Si at the coincidence interface of Ru(0001) with O-terminated α-quartz SiO2(0001), most stable site, one solute atom per 0.82 nm², matched at 13:4 surface cells, rotated by 13.9°, SiO2 strained by -0.9% and -0.9% by r2SCAN meta-GGA (remark: an idealized interface, with no sites tried inside the SiO2; a lower, rearranged form isn't counted) -> minimum Si-O distance from the solute 1.64 Å, Bader charge of the Si solute 2.46 e, Voronoi cell volume of the Si solute 9.7 Å3